Calculated properties

compound & symmetry & method & density of states N(E) averaged over approximately E$_F$ ± 0.2 eV [states/eV per atom] \\
\hline
tetragonal Zn$_2$Pd$_3$Nb & No. 123 & DFT-LDA & 0.395 \\